Crystal & Symmetry & Method & Remark & Result \\
\hline
Rb$_2$ZrCl$_2$I$_4$ & C2/m, no. 12 & PBEsol & - & cell volume per atom 36.7 Å³ per atom \\
CaMg$_2$Pd$_2$ & I4/mmm, no. 139 & HSE06 & - & DOS within ~0.4 eV of E$_F$ 0.312 states/eV per atom \\
MgPb2SnSe4 & C2/m & LDA & doubtful: the gap is so narrow that the bands may be inverted & electron effective mass m* 0.20 m_0 \\
ordered TaSi$_{0.5}$Ge$_{0.5}$ & Cmmm, no. 65 & r2SCAN & - & density 11.91 g/cm3; nearest-neighbor distance averaged over all atoms 2.584 Å; lattice parameter along the a axis 3.581 Å; lattice parameter b 4.744 Å; unit-cell parameter c 7.592 Å; average distance from the Ta site to its 12 nearest neighbors 2.873 Å \\
BeCuF$_4$ & P2$_1$/c, no. 14 & HSE06 & - & lowest zone-centre optic mode frequency (negative when imaginary) -308.8 cm⁻¹ \\
FrCdI$_3$ & Pm$\bar{3}$m, no. 221 & LDA & - & DOS within ~0.4 eV of E$_F$ 0.638 states/eV per atom \\
ordered Sc$_{0.5}$In$_{0.25}$Al$_{0.25}$N & P2/m, no. 10 & PBEsol & - & cell volume per atom 10.8 Å³ per atom \\
NbW$_2$S$_4$Te$_2$ & Cm, no. 8 & LDA & - & E$_{form}$ -0.77 eV atom⁻¹ \\
HfSnGe$_2$O$_8$ & Cm, no. 8 & HSE03 & doubtful & hole effective mass (harmonic mean over directions) 5.893 m_0 \\
BaIr$_2$Cu & R3m, no. 160 & r2SCAN+SOC & - & DOS within ~0.2 eV of E$_F$ 1.019 states/eV per atom; ⟨v$_F$⟩ 2.427 10⁵ m/s \\
ordered Ba$_{0.75}$Sr$_{0.25}$ & P$\bar{6}$m2, no. 187 & r2SCAN & - & DOS within ~0.2 eV of E$_F$ 1.512 states/eV per atom; unscreened plasma energy averaged over polarisation directions 1.750 eV; in-plane Drude plasma frequency 1.680 eV; ω$_p$ ∥ c 1.884 eV; orientation-averaged ρλ product 38.68 10⁻¹⁶ Ω m²; ρλ perpendicular to the c-axis 42.32 10⁻¹⁶ Ω m² \\
Ca$_6$ZrSe$_8$ & Fm$\bar{3}$m, no. 225 & LDA & doubtful: it includes the strain energy of another functional's geometry & E$_{form}$ -1.93 eV atom⁻¹ \\